| Crystal | Symmetry | System | Method | Theoretical energy band gap [eV] |
|---|---|---|---|---|
| SrCoSeO6 | P312, trigonal | - | HSE06 | 0.00 |
| Mg2ScCu | I4/mmm, tetragonal | - | r²SCAN | 0.00 |
| VPd2NiGe2 (001) surface | P-4m2, tetragonal | 13.3 Å slab | HSE06 | 0.00 |
| MgHgZnTe3 | Cm, monoclinic | - | HSE06 | 1.61 |